PBE run on HfZrN2 (space group C2/m), (010) surface, 8.0 Å film finished: electronic density of states near the Fermi level (within about 0.2 eV) = 0.554 states/eV per atom
PET-OMat-S (machine-learned potential) run on In₇Mo (space group Im3̄m) (remark: not the ground state) finished: elastic stiffness coefficient c11 = 43.22 GPa, elastic stiffness coefficient c12 = 46.98 GPa, elastic stiffness coefficient c44 = 14.85 GPa, maximum phonon frequency at Γ (simulation cell) = 142.2 1/cm
PBE run on W₂MoSi₆ (space group Fmmm), (1 1 0) facet, 3.9 Å film finished: electronic density of states near the Fermi level (within about 0.2 eV) = 0.473 states/eV per atom
PBEsol run on RhCo (space group P6̄m2), (112̄0) facet, 6.5 Å film finished: mean nearest-neighbor separation = 2.447 Å, slab thickness between the outermost nuclei = 5.185 Å, minimum interatomic distance = 2.366 Å
revTPSS run on ordered Sn₀.₇₅Ge₀.₂₅O (space group P2₁), two-dimensional structure, 2 layers (remark: doubtful) finished: ionization potential (IP) = 4.71 eV
HSE06 run on ordered W₀.₅Mo₀.₅O₃ (space group Amm2), two-dimensional structure, 2 layers finished: calculated band gap Eg = 0.34 eV
MACE-MPA-0 (machine-learned potential) run on ordered K₀.₅Na₀.₂₅Li₀.₂₅AuS (space group Imm2) (remark: doubtful: it relaxed to a cell whose proportions differ from the given one's by over 8%) finished: V/N = 27.9 A^3/atom
RPBE run on alpha-quartz SiO2 (space group P3221), (0001) surface, 11.0 Å film (remark: doubtful: it includes the strain energy of another functional's geometry) finished: surface energy per unit area = 2.07 J/m2 [experiment: SiO2 (quartz, P3121): mean surface energy = 0.78 J/m² (powder)]
HSE06@PBE run on ordered Mg₀.₃₇₅Zn₀.₆₂₅Te (space group Pmm2), Va_Te⁰ center (site 5 of 5), 32-atom cell finished: calculated largest eigenvalue gap in the neighborhood of the Fermi level = 1.881 eV, calculated energy separation between the highest filled and lowest empty states = 1.881 eV
LDA run on CrMnTe₂ (space group P4/mmm), (1 1 0) facet, 11.5 Å film finished: electronic density of states near the Fermi level (within about 0.2 eV) = 0.564 states/eV per atom, spin polarization ratio near the Fermi energy = 23.53 %, largest single-site spin moment (m_max) = 4.434 μ_B
WC run on Ti₃NiSi₄ (space group Pm) finished: electronic density of states near the Fermi level (within about 0.4 eV) = 0.572 states/eV per atom
r2SCAN run on ordered Al₀.₅Ga₀.₅N (space group R3̄m), Ge_Ga center, 6.25% Ge finished: calculated largest eigenvalue gap in the neighborhood of the Fermi level = 2.307 eV, calculated energy separation between the highest filled and lowest empty states = 0.000 eV